Computed values

Calculations on Ga₈TeSe₇ [P3m1] (-1.6% biaxial strain parallel to (0001)) with HSE06@PBE yield a theoretical lowest direct bandgap of 1.242 eV.